r²SCAN run on H/Cl-terminated Si(111) (H:Cl = 2:1, ε = −3%) finished: electron affinity (EA) = 4.64 eV